{"formula": "V4AlSn", "sg": "P4/mmm", "xc": "r2SCAN + spin-orbit coupling", "anisotropy constant K [MJ/m³]": -0.21, "magnetic anisotropy energy (MAE) [meV per magnetic atom]": -0.030}
{"formula": "HfFeGe", "sg": "P4/nmm", "xc": "r2SCAN + spin-orbit coupling", "anisotropy constant K [MJ/m³]": -1.27, "magnetic anisotropy energy (MAE) [meV per magnetic atom]": -0.38}